Computed values

formula, symmetry, system, theory, remark, result
La2Pd4AgSb3, P-4m2, "neutral Sb vacancy (4-fold site), 30-atom cell", HSE06, -, DOS near EF (about ±0.4 eV) 0.393 states/eV per atom
TaMnPt2, #123, "neutral Mn vacancy, 32-atom cell, from the pure elements", SevenNet-0 (machine-learned potential), doubtful: it relaxed to a cell whose proportions differ from the given one's by over 8%, E_f 1.29 eV
Au6Ag2In, #12, "(010) surface, 8.3 Å film", HSE12s, doubtful: it includes the strain energy of another functional's geometry, surface energy σ 0.89 J/m²
Rb3ScF6, Fm-3m, -, HSE06, -, calculated band gap 8.17 eV
SrMgCu2Ga2, #164, "(11-20) surface, 8.5 Å film", HSE06, -, DOS near EF (about ±0.2 eV) 0.341 states/eV per atom
Ta2V3W, #166, "neutral Ta-on-W antisite, 24-atom cell", rev-vdW-DF2, -, DOS near EF (about ±0.4 eV) 0.904 states/eV per atom
ordered InP0.75Sb0.25, #1, "Sn replacing Sb, 1 in 4", HSE06, doubtful, total magnetization of the cell 0.000 μ_B; maximum atom-resolved spin moment 0.000 μ_B
ordered Sn0.25Ge0.75Se2, #5, -, RS-DDH, -, calculated band gap 2.73 eV
YPd2Ga, #62, "(100) surface, 10.9 Å film", MVS, -, DOS near EF (about ±0.2 eV) 0.604 states/eV per atom
ordered In2Si0.5Ge0.5S5, #1, -, AK13, -, CBM effective mass 0.86 m₀
AuAg2In, #164, "(11-20) surface, 9.1 Å film", HSE06, -, DOS near EF (about ±0.2 eV) 0.287 states/eV per atom
In2GaPAs2, #156, "neutral Ga-on-In antisite (site 1 of 4), 48-atom cell, from the pure elements", r2SCAN, -, E_f -0.17 eV
HfZr4Zn, #123, -, optB88-vdW, doubtful: it includes the strain energy of another functional's geometry, heat of formation -0.07 eV/atom
Sr3Ti2AlO9, P-3m1, "neutral Ti vacancy, 45-atom cell, from the pure elements", SevenNet-0 (machine-learned potential), -, E_f 14.24 eV
titanium monosulphide (TiS), #194, -, HISS, -, DOS near EF (about ±0.4 eV) 0.398 states/eV per atom
TaRhP, #62, "(001) surface, 3.6 Å film", HISS, -, work function 4.02 eV
Sr6NbO8, Fm-3m, "neutral O vacancy (6-fold site), 30-atom cell, from the pure elements", PBEsol, -, E_f 6.69 eV
copper germanium sulphide (Cu2GeS3), #44, -, PBEsol+D3(BJ), -, DOS near EF (about ±0.4 eV) 0.138 states/eV per atom
BaMgCu, P4/nmm, "(101) surface, 7.8 Å film", PBEsol, -, work function 3.32 eV
SrLa2Ag, P4mm, -, PBEsol, doubtful, mean carrier speed at the Fermi energy 2.369 10⁵ m/s
BaMgS2O8, #148, -, LDA, -, harmonic mean of the directional hole effective masses 2.625 m₀
ordered Ga0.4Al0.6P, #119, "Ge replacing P (site 1 of 3), 1 in 25", DSH, -, calculated widest band gap in the vicinity of the Fermi level 1.749 eV; maximum atom-resolved spin moment 0.159 μ_B
NaCl-type neptunium monoarsenide, -, "(001) surface, 14.3 Å film", r2SCAN, doubtful: the cell isn't fully relaxed, work function 3.62 eV
AsSe2, #12, "Bi replacing Se (next to 1 Se), 1 in 24", r2SCAN+D3(BJ), -, unit cell dimension a 15.22 angstrom; cell parameter along the b axis 3.855 angstrom; unit cell dimension c 5.718 angstrom; average nearest-neighbor distance at the doped site 2.678 angstrom; lattice volume change on a per-atom basis 1.238 %